Compound & Case & Theory & Remark & ΔE_onset (O K-edge XAS, same atom with defect minus without, max over 16 sites) [eV] & Site-to-site variation in the shift of the oxygen K-edge onset (1σ, 16 sites) [eV] & Shift in the O K-edge absorption threshold from that of the same atom with no defect, average of the 3 sites with bonds to 1 gallium and 1 zinc atoms [eV] & Shift in the O K-edge absorption threshold from that of the same atom with no defect, average of the 3 sites with bonds to 2 indium and 1 zinc atoms [eV] & Shift in the O K-edge absorption threshold from that of the same atom with no defect, average of the 3 sites with bonds to 1 indium and 1 gallium atoms [eV] & Shift in the O K-edge absorption threshold from that of the same atom with no defect, average of the 3 sites with bonds to 1 indium and 2 zinc atoms [eV] \\
\hline
InGaZnO₄ (amorphous, low density, 5.24 g/cm³) & hydroxyl's O at interstitial H (charge +1) & LAK with a full core hole on r2SCAN geometries & such values missed their lab check; a learned potential made the glass; some sites aren't minima in HSE06; some sites include a lasting rearrangement of the glass & 2.60 & 0.34 & 1.73 & 2.27 & 2.02 & 2.16 \\